r2SCAN meta-GGA gives V(Al)[0] (10-fold site) in Al11La3 in C2/m (28-atom cell, La-rich growth conditions) a formation energy of 0.5 eV.

PET-OMat-S+D3(BJ) (machine-learned potential) predicts that a 2D sheet of Bi2MnSe2Te2 in R3m (2-layer) has a cleavage energy of 0.4 J/m².